We ran rev-vdW-DF2//r²SCAN+rVV10 on the removal of one surface atom as SrF2(g) on F-substituted TiO$_{2}$-terminated tetragonal SrTiO$_{3}$(001), initially bare, with 9.9 O per nm² each swapped for 2 F (cell area 1.21 nm²) (remark: not checked against measurements; a rebuilt layer, which a real surface needn't reach; an upper bound; the slab may be too thin) and found that its removal energy at the easiest site found, with any ligands taken from the surface is 4.34 eV.

We ran r²SCAN+rVV10 on the removal of one surface atom as HfF4(g) on initially bare HfN(100), after adsorbing 7.4 F per nm² (0.81 nm² cell) (remark: not checked against measurements; an upper bound; r2SCAN+rVV10's magnetism here may be an artefact) and found that its removal energy at the easiest site found, with any ligands taken from the surface is 4.96 eV.

When the removal of one surface atom as SiF4(g) on 4H-SiC(000-1), with one H on each top C atom, after replacing 6.1 H per nm² by F (0.98 nm² cell) is calculated with RPBE//r²SCAN+rVV10 (remark: not checked against measurements; a rebuilt layer, which a real surface needn't reach; an upper bound; on the hexagonally stacked one of this polytype's two terraces), the removal energy at the easiest site found, with any ligands taken from the surface is 7.91 eV.

When the removal of one surface atom as SiF4(g) on F- and NH-bearing amorphous Si$_{3}$N$_{4}$, restructured, with 3.4 HF/nm² adsorbed (cell area 1.16 nm²) is calculated with HSE06//r²SCAN+rVV10 (remark: not checked against measurements; a rebuilt layer, which a real surface needn't reach; an upper bound; one patch of a glass that a learned potential made), the removal energy at the easiest site found, with any ligands taken from the surface is 3.37 eV.

When the removal of one surface atom as Ru(g) on initially bare Ru(10-10), after adsorbing 4.4 S per nm² (0.92 nm² cell) is calculated with rev-vdW-DF2//r²SCAN+rVV10 (remark: not checked against measurements; an upper bound; its electronic state is in doubt; r2SCAN+rVV10's magnetism here may be an artefact), the removal energy at the easiest site found, with any ligands taken from the surface is 7.93 eV.

When the removal of one surface atom as AlCl3(g) on originally bare (1$\bar{1}$02) face of alpha-Al$_{2}$O$_{3}$ with 6.6 oxygen atoms removed per square nanometer and 2 Cl put in place of each (cell area 1.22 nm²) is calculated with HSE06//r²SCAN+rVV10 (remark: not checked against measurements; a rebuilt layer, which a real surface needn't reach; an upper bound), the removal energy at the easiest site found, with any ligands taken from the surface is 0.81 eV.

We ran RPBE//r²SCAN+rVV10 on the removal of one surface atom as Ir(g) on Ir(100) + 3.4 F/nm² (adsorbed on the bare surface) (cell area 1.18 nm²) (remark: not checked against measurements; an upper bound) and found that its removal energy at the easiest site found, with any ligands taken from the surface is 6.71 eV.

We ran r²SCAN+rVV10 on the removal of one surface atom as Zr(g) on H/ZrN(100) with 28.6 H atoms nm⁻² adsorbed on the originally clean surface (cell area 0.84 nm²) (remark: not checked against measurements; a rebuilt layer, which a real surface needn't reach; an upper bound) and found that its removal energy at the easiest site found, with any ligands taken from the surface is 9.63 eV.

We ran r²SCAN+rVV10 on the removal of one surface atom as SiCl4(g) on (100) surface of Si$_{0.5}$Ge$_{0.5}$, reconstructed p(2×2) with buckled dimers and initially bare, after adsorbing 6.5 Cl per square nanometre (cell area 1.23 nm²) (remark: not checked against measurements; an upper bound; one random arrangement of the alloy) and found that its removal energy at the easiest site found, with any ligands taken from the surface is 3.44 eV.

When the removal of one surface atom as Si(g) on N-covered Si(100) at 3.4 N atoms/nm², starting from the clean p(2×2) buckled-dimer surface (cell area 1.18 nm²) is calculated with r²SCAN+rVV10 (remark: not checked against measurements; a rebuilt layer, which a real surface needn't reach; an upper bound), the removal energy at the easiest site found, with any ligands taken from the surface is 5.65 eV.

When the removal of one surface atom as GaCl(g) on clean (110) surface of GaAs following HCl adsorption to a coverage of 4.4 molecules/nm² (cell area 1.35 nm²) is calculated with rev-vdW-DF2//r²SCAN+rVV10 (remark: not checked against measurements; an upper bound), the removal energy at the easiest site found, with any ligands taken from the surface is 2.76 eV.

When the removal of one surface atom as GeCl4(g) on Ge(111), each top Ge atom capped by one Cl, after adsorption of 1.6 Cl nm⁻² (cell area 1.25 nm²) is calculated with rev-vdW-DF2//r²SCAN+rVV10 (remark: not checked against measurements; a rebuilt layer, which a real surface needn't reach; an upper bound), the removal energy at the easiest site found, with any ligands taken from the surface is 1.06 eV.

We ran r²SCAN+rVV10 on the removal of one surface atom as Mo(g) on initially bare Mo(211), after adsorbing 6.2 S per nm² (0.97 nm² cell) (remark: not checked against measurements; an upper bound; r2SCAN+rVV10's magnetism here may be an artefact) and found that its removal energy at the easiest site found, with any ligands taken from the surface is 6.38 eV.

When the removal of one surface atom as H2O(g) on surface-hydroxylated hexagonal La$_{2}$O$_{3}$(0001) with a rearranged, OH-bearing structure, after adsorption of 3.3 × 10¹⁴ HCl molecules/cm² (cell area 1.20 nm²) is calculated with RPBE//r²SCAN+rVV10 (remark: not checked against measurements; a rebuilt layer, which a real surface needn't reach; an upper bound), the removal energy at the easiest site found, with any ligands taken from the surface is 1.79 eV.

When the removal of one surface atom as GaF3(g) on F/H-terminated GaN(10$\bar{1}$0) (F on every top Ga, H on every top N) with 6.1 HF nm⁻² adsorbed (cell area 0.99 nm²) is calculated with rev-vdW-DF2//r²SCAN+rVV10 (remark: not checked against measurements; a rebuilt layer, which a real surface needn't reach; an upper bound), the removal energy at the easiest site found, with any ligands taken from the surface is 1.94 eV.

When the removal of one surface atom as TiF4(g) on rearranged form of bare C54-TiSi2(001), after adsorbing 7.7 F per nm² (1.57 nm² cell) is calculated with rev-vdW-DF2//r²SCAN+rVV10 (remark: not checked against measurements; a rebuilt layer, which a real surface needn't reach; an upper bound), the removal energy at the easiest site found, with any ligands taken from the surface is 2.81 eV.